DFT results

Crystal; Space group; System; Method; Remark; Result
TaVIr₂O₈; Immm, #71; -1% (001) biaxial strain; HSE; -; "density of states within about 0.4 eV of the Fermi energy 0.117 states/eV per atom; largest local magnetic moment (spin contribution) 1.037 μ_B"
VTaNbC₃; P4mm, #99; -; LDA; -; density of states within about 0.4 eV of the Fermi energy 0.442 states/eV per atom
Ba2Sr2ZnAu; P-4m2; -; r²SCAN; -; "density of states within about 0.4 eV of the Fermi energy 1.155 states/eV per atom; largest normal-mode wavenumber at the simulation cell's Brillouin-zone center 103.3 cm^-1; alloy formation enthalpy from the P4/mmm parent compounds Sr₄ZnAu and Ba₄ZnAu 5.636 meV per atom"
Ni₂Pt; P3̄m1, #164; -; r2SCAN+rVV10; -; "density of states within about 0.4 eV of the Fermi energy 1.062 states/eV per atom; spin polarisation in the vicinity of the Fermi level -70.35 %; largest local magnetic moment (spin contribution) 0.901 μ_B"
TiAu₄; I4/m, #87; -; r²SCAN; -; "density of states within about 0.4 eV of the Fermi energy 0.712 states/eV per atom; largest normal-mode wavenumber at the simulation cell's Brillouin-zone center 214.8 cm^-1"
NbRu3Si2; P4/mmm; -; r²SCAN; -; "density of states within about 0.4 eV of the Fermi energy 0.521 states/eV per atom; largest normal-mode wavenumber at the simulation cell's Brillouin-zone center 421.4 cm^-1"
YZr₃Al₈; R3m, #160; -; optB88-vdW; -; density of states within about 0.4 eV of the Fermi energy 0.419 states/eV per atom
ZrNbSe4; P2/m; -; vdW-DF; -; density of states within about 0.4 eV of the Fermi energy 0.530 states/eV per atom
Zr₃Nb₂WN₆; P3m1, #156; -; GGA-PBEsol; -; "density of states within about 0.4 eV of the Fermi energy 0.353 states/eV per atom; VRH shear modulus G 154.2 GPa; Young's modulus (Voigt–Reuss–Hill average) 395.6 GPa; elastic tensor component C11 531.3 GPa; elastic tensor component C12 182.6 GPa; elastic tensor component C13 187.5 GPa"
Re₇Os; P6̄m2, #187; -; WC; -; density of states within about 0.4 eV of the Fermi energy 0.801 states/eV per atom
Hf2SbAsBi2; P4mm; -; mBEEF; doubtful; density of states within about 0.4 eV of the Fermi energy 0.258 states/eV per atom
Ge₄S₅Se₃; Pm, #6; constrained to the Pt₄S₅Se₃ lattice; rVV10; -; density of states within about 0.4 eV of the Fermi energy 0.368 states/eV per atom
RhCuAl4; P4/mcc; -; rev-vdW-DF2; -; density of states within about 0.4 eV of the Fermi energy 0.405 states/eV per atom
Ti₆Nb₃Ni₂Pd; Cmmm, #65; -; WC; -; density of states within about 0.4 eV of the Fermi energy 1.115 states/eV per atom
FePdNi₂B₂; Fmm2, #42; -; r2SCAN+rVV10; not the ground state; "density of states within about 0.4 eV of the Fermi energy 0.643 states/eV per atom; spin polarisation in the vicinity of the Fermi level -36.08 %; largest local magnetic moment (spin contribution) 2.751 μ_B"
Cu2SnGeO6; Pmm2; -; PBEsol+SOC; not the ground state; "density of states within about 0.4 eV of the Fermi energy 0.254 states/eV per atom; largest local magnetic moment (spin contribution) 0.504 μ_B; maximum absolute local orbital moment 0.046 μ_B"
BaZn₂Bi₂; Fmmm, #69; -; HSE; -; density of states within about 0.4 eV of the Fermi energy 0.225 states/eV per atom
Hf₄Al₂Si₃Ge; Cm, #8; -; r²SCAN; -; "density of states within about 0.4 eV of the Fermi energy 0.381 states/eV per atom; largest normal-mode wavenumber at the simulation cell's Brillouin-zone center 440.7 cm^-1; alloy formation enthalpy from the Immm parent compounds Hf₂AlSi₂ and Hf₂AlGe₂ 3.953 meV per atom"
FeGa₂; Fm3̄m, #225; -; LDA; "not the ground state; doubtful"; "density of states within about 0.4 eV of the Fermi energy 0.924 states/eV per atom; VRH shear modulus G 45.98 GPa; Young's modulus (Voigt–Reuss–Hill average) 124.3 GPa; largest normal-mode wavenumber at the simulation cell's Brillouin-zone center 278.2 cm^-1; Voigt-Reuss-Hill Poisson ratio ν_VRH 0.352; aggregate compressional wave velocity VP 5.175 km/s"
InGa₂N₂As; Imm2, #44; -; SCAN; -; density of states within about 0.4 eV of the Fermi energy 0.104 states/eV per atom
IrRh3Cu; Cm; -; r²SCAN; -; "density of states within about 0.4 eV of the Fermi energy 1.105 states/eV per atom; largest normal-mode wavenumber at the simulation cell's Brillouin-zone center 223.7 cm^-1"
SnGe₅P₆; Cm, #8; -; rMS-RPBEl; -; density of states within about 0.4 eV of the Fermi energy 0.047 states/eV per atom
Mg₆Hf₂ZrIn₃; C2/m, #12; under 8 GPa; LDA; -; density of states within about 0.4 eV of the Fermi energy 0.427 states/eV per atom
Ta₃TeS; Cmcm, #63; -; r²SCAN; -; density of states within about 0.4 eV of the Fermi energy 0.554 states/eV per atom